First-principles data

compound; functional; remark; E_segr vs the solute in its ground-state site in bulk Nb (<0 = bound) [eV]
grain boundary diffusion of C in bcc Nb along the Σ3(111)[1-10] symmetric tilt boundary; r2SCAN; "this method missed its lab check; a lower structure of the clean boundary exists"; -0.52